Compound  Symmetry  Theory  Result
perovskite rubidium copper trifluoride  I4/mcm  r2SCAN+U  mean Bader atomic volume of rubidium 22.1 Å^3; mean Bader atomic volume of copper 9.1 Å^3; mean Bader atomic volume of fluorine 13.3 Å^3
Sr3Pd3Si  C2/m  r2SCAN meta-GGA  mean Bader atomic volume of strontium 21.3 Å^3; mean Bader atomic volume of palladium 32.2 Å^3; mean Bader atomic volume of silicon 20.0 Å^3